When C2H4S2 (space group Pna2_1) (shear strain of +0.75% between the [010] and [100] directions) is calculated with r2SCAN+D4 (remark: doubtful: the cell may not be fully relaxed), the average electron effective mass is 2.47 mₑ.
When Li4HF3 (space group Pm-3m) (uniaxially strained by +1.5% along [111], zero transverse strain) is calculated with DFT (PBEsol), the average electron effective mass is 1.23 mₑ.
We ran DFT-LDA on Sr5PbSe6 (space group P-31m) (remark: doubtful) and found that its average electron effective mass is 0.70 mₑ.
We ran TASK on NaBrF6 (space group R-3m) (remark: doubtful) and found that its average electron effective mass is 2.22 mₑ.
When Mg3Zn3Se4Te2 (space group P3m1) is calculated with DFT (PBEsol), the average electron effective mass is 0.12 mₑ.
We ran rMGGAC on rock-salt BaO (space group Fm-3m) (shear strain of +4.5% between the [001] and [110] directions) (remark: doubtful) and found that its average electron effective mass is 0.50 mₑ. Experimentally, unstrained BaO (phase not stated) has an electron mass of 0.59 m_e (600 K, Hall mobility).
We ran r2SCAN meta-GGA on Na3AlF6 (space group I4/mmm) (at 15 GPa) and found that its average electron effective mass is 0.61 mₑ.
When SrCaOsH6 (space group F-43m) is calculated with MGGAC, the average electron effective mass is 0.77 mₑ.
We ran DFT (PBEsol) on tetragonal perovskite KNbO3 (remark: doubtful: the cells may differ in a second way, such as a distortion that only some of them made, so their differences needn't come from the stated change) and found that its average electron effective mass is 0.39 mₑ.
We ran r2SCAN meta-GGA on Fr4NaAg3S4 (space group C2/m) and found that its average electron effective mass is 0.52 mₑ.
When NaSbO3 (space group Cmcm) (+1% uniaxial deformation along [010]) is calculated with optB88-vdW, the average electron effective mass is 0.46 mₑ.
We ran DFT (PBEsol) on Mg2RuH6 (space group Fm-3m) (at 6 GPa) and found that its average electron effective mass is 0.69 mₑ.
When Mg4CdZnS6 (space group P2/m) (external pressure of 2 GPa) is calculated with optB88-vdW, the average electron effective mass is 0.30 mₑ.
When C6H4BClF3AsO2 (space group C2/c) is calculated with r2SCAN+D3(BJ)-ATM, the average electron effective mass is 4.00 mₑ.
We ran mTASK on Lu2SSe2 (space group Immm) (+1% uniaxial deformation along [001]) and found that its average electron effective mass is 0.43 mₑ.
When BaHOBr (space group P6_3mc) is calculated with r2SCAN meta-GGA, the average electron effective mass is 0.38 mₑ.